- C14H8MnN8 (C2/c): r2SCAN+rVV10 shifted to the HSE06 gap index of refraction at 589 nm along a principal axis tilted 44° from a 1.64, index of refraction along b at a wavelength of 589 nm 1.85, refractive index at 43° from [001] at a wavelength of 589 nm 1.92
- PuTa4O12 (I4/mmm): r2SCAN shifted to the HSE06 gap refractive index perpendicular to the c axis at 589 nm 2.16, index of refraction for c-polarized light (589 nm) 2.33
- Bi2ZnO6 (P-31m): r2SCAN shifted to the HSE06 gap refractive index perpendicular to the c axis at 589 nm 2.57, index of refraction for c-polarized light (589 nm) 2.22
- MnO(SeO4) (C2/c): r2SCAN+U shifted to the HSE06 gap index of refraction at 589 nm along a principal axis tilted 4° from a 2.41, index of refraction along b at a wavelength of 589 nm 2.57, RI at 589 nm (close to the ab-plane normal) 3.04
- Pb3CuO4 (Cmcm): r2SCAN+rVV10 shifted to the HSE06 gap refractive index for 589 nm light polarised parallel to the a-axis 2.77, index of refraction along b at a wavelength of 589 nm 2.18, index of refraction for c-polarized light (589 nm) 2.26
- K3DyAs2S8 (C2/c): r2SCAN+rVV10 shifted to the HSE06 gap index of refraction at 589 nm along a principal axis tilted 31° from a 2.12, refractive index at 58° from [001] at a wavelength of 589 nm 2.24, index of refraction along b at a wavelength of 589 nm 2.27
- Sn5Se4 (P21/c): r2SCAN+rVV10 shifted to the HSE06 gap principal refractive index at 589 nm (axis close to the bc-plane normal) 3.76, index of refraction along b at a wavelength of 589 nm 3.78, refractive index at 8° from [001] at a wavelength of 589 nm 3.62
- C10H10Cl2N6O2Zn (P21/m): r2SCAN+rVV10 shifted to the HSE06 gap index of refraction along b at a wavelength of 589 nm 1.71, index of refraction at 589 nm along a principal axis tilted 23° from a 1.77, refractive index at 37° from [001] at a wavelength of 589 nm 1.98
- Cs2Na2CeS4 (C2/m): r2SCAN+rVV10 shifted to the HSE06 gap refractive index at 9° from [001] at a wavelength of 589 nm 2.18, principal refractive index at 589 nm (axis close to the bc-plane normal) 2.38, index of refraction along b at a wavelength of 589 nm 2.46
- PaS2I (Pmmn): r2SCAN shifted to the HSE06 gap+SOC refractive index for 589 nm light polarised parallel to the a-axis 3.30, index of refraction along b at a wavelength of 589 nm 3.27, index of refraction for c-polarized light (589 nm) 3.56
- Ca2PbZrO6 (R3): r2SCAN shifted to the HSE06 gap refractive index perpendicular to the c axis at 589 nm 2.12, index of refraction for c-polarized light (589 nm) 2.07
- orthorhombic bismuth chromite: r2SCAN+U shifted to the HSE06 gap refractive index for 589 nm light polarised parallel to the a-axis 2.63, index of refraction along b at a wavelength of 589 nm 2.65, index of refraction for c-polarized light (589 nm) 2.66
- Ra2HgO2I2 (C2/m): r2SCAN+rVV10 shifted to the HSE06 gap index of refraction along b at a wavelength of 589 nm 2.06, refractive index at 48° from [001] at a wavelength of 589 nm 2.07, index of refraction at 589 nm along a principal axis tilted 14° from a 2.14
- hemisodium phosphate (Na(H3PO4)(H2PO4)) (P21/c): r2SCAN shifted to the HSE06 gap index of refraction at 589 nm along a principal axis tilted 30° from a 1.46, refractive index at 29° from [001] at a wavelength of 589 nm 1.50, index of refraction along b at a wavelength of 589 nm 1.51
- Cu2MgMn4(PO4)6 (P1): r2SCAN+U shifted to the HSE06 gap refractive index at 33° from [001] at a wavelength of 589 nm 1.79, index of refraction at 589 nm along a principal axis tilted 46° from a 1.89, 589 nm refractive index along an indicatrix axis inclined at 19° to b 1.95
- CaAg2US4 (Cm): r2SCAN shifted to the HSE06 gap refractive index at 10° from [001] at a wavelength of 589 nm 2.56, index of refraction at 589 nm along a principal axis tilted 35° from a 2.69, index of refraction along b at a wavelength of 589 nm 2.93